DFT results

With PBEsol, we obtain for In4Ag3AuAs8 [P-1, No. 2] a DOS within ~0.4 eV of EF of 0.277 states/eV per atom and an E_mix (ref. InAuAs2 and InAgAs2, both C2/m) of -0.929 meV atom⁻¹.
Calculations on KSr2BiO5 [Immm, No. 71] with r²SCAN+D4 yield a volume per atom of 16.9 Å^3/atom.
With SevenNet-0 (machine-learned potential), we obtain for Ba5SrSO5 [Cm, No. 8] a volume per atom of 23.2 Å^3/atom.
Calculations on BaTaRhO6 [P312, No. 149] with PBEsol yield a Hill shear modulus of 34.37 GPa, a polycrystalline Young's modulus (Hill) of 92.01 GPa, a C11 of 182.7 GPa and a C12 of 95.50 GPa.
With LDA, we obtain for a gold substitutional on palladium (8-fold site) in BaPd3Ga4 [P4/mmm, No. 123] (x_Au = 8.33%) a DOS within ~0.4 eV of EF of 0.450 states/eV per atom.
With r2SCAN, we obtain for MgY2CoO6 [R-3, No. 148] (remark: doubtful: the run may have ended in a false, metastable or unconverged electronic or spin state) a ΔHf of -2.84 eV atom⁻¹.
With SevenNet-0 (machine-learned potential), we obtain for Pt3Cu2(10-10) surface [P-3m1, No. 164] (film 9.4 angstroms in thickness) a specific surface energy of 1.86 J/m^2.
Calculations on a bismuth substitutional on platinum in L12 CrPt3 [Pm-3m, No. 221] (1 in every 24 substituted) with HSE06 yield a DOS within ~0.4 eV of EF of 0.586 states/eV per atom, a spin polarisation near the Fermi level of 21.92 % and a largest atomic spin magnetic moment of 3.465 Bohr magnetons.